monoclinic ZrO2 (space group P21/c), C on O's site next to Mg on Zr's site, charge +1, spin 1/2, on the O site with 3 Zr at a mean 2.09 Å, about C1 symmetry, nucleus: Zr with 6 O at 2.02 to 2.33 Å and 1 C at 2.36 Å, 2.36 Å from the atom with the most spin; HSE06 (remark: this charge is never the stable one); f-electron spin density integrated over the atomic PAW sphere 0.001 electrons